DFT results

* SrNF (space group C2/m): r2SCAN shifted to the HSE06 gap calculated energy difference ΔE (absorption onset minus band gap) 0.33 eV, threshold energy for direct absorption of 10 per micrometer 2.40 eV, direct-transition absorption coefficient α(589 nm) 0.00 per μm, η_max of an ideal 0.5 μm thick solar cell (direct transitions only) 12.5 %
* Na3Ce2TiSe6 (space group C2/m): r2SCAN+rVV10 shifted to the HSE06 gap calculated energy difference ΔE (absorption onset minus band gap) 0.14 eV, threshold energy for direct absorption of 10 per micrometer 2.41 eV, direct-transition absorption coefficient α(589 nm) 0.00 per μm, η_max of an ideal 0.5 μm thick solar cell (direct transitions only) 14.0 %
* Rb2ThUN4 (space group P2/m): r2SCAN shifted to the HSE06 gap with spin–orbit coupling calculated energy difference ΔE (absorption onset minus band gap) 0.30 eV, threshold energy for direct absorption of 10 per micrometer 2.99 eV, direct-transition absorption coefficient α(589 nm) 0.00 per μm, η_max of an ideal 0.5 μm thick solar cell (direct transitions only) 14.2 %
* ThBaCs₂Se₄ (space group P2/m, No. 10): r2SCAN+rVV10 shifted to the HSE06 gap calculated energy difference ΔE (absorption onset minus band gap) 0.58 eV, threshold energy for direct absorption of 10 per micrometer 3.44 eV, direct-transition absorption coefficient α(589 nm) 0.00 per μm, η_max of an ideal 0.5 μm thick solar cell (direct transitions only) 3.7 %
* IrNi₂ZnO₆ (space group R3, No. 146): r2SCAN+U shifted to the HSE06 gap calculated energy difference ΔE (absorption onset minus band gap) 0.28 eV, threshold energy for direct absorption of 10 per micrometer 1.19 eV, direct-transition absorption coefficient α(589 nm) 47 per μm, η_max of an ideal 0.5 μm thick solar cell (direct transitions only) 21.8 %
* VCrLa₂S₆ (space group P2₁/c, No. 14): r2SCAN shifted to the HSE06 gap calculated energy difference ΔE (absorption onset minus band gap) 0.22 eV, threshold energy for direct absorption of 10 per micrometer 2.56 eV, direct-transition absorption coefficient α(589 nm) 5.7 per μm, η_max of an ideal 0.5 μm thick solar cell (direct transitions only) 21.5 %
* NpAuBi₂O₈ (space group P1̄, No. 2): r2SCAN shifted to the HSE06 gap calculated energy difference ΔE (absorption onset minus band gap) 0.35 eV, threshold energy for direct absorption of 10 per micrometer 3.33 eV, direct-transition absorption coefficient α(589 nm) 0.00 per μm, η_max of an ideal 0.5 μm thick solar cell (direct transitions only) 9.4 %
* CdCaSbI (space group R3̄m, No. 166): r2SCAN+rVV10 shifted to the HSE06 gap calculated energy difference ΔE (absorption onset minus band gap) 0.53 eV, threshold energy for direct absorption of 10 per micrometer 2.55 eV, direct-transition absorption coefficient α(589 nm) 4.9 per μm, η_max of an ideal 0.5 μm thick solar cell (direct transitions only) 16.8 %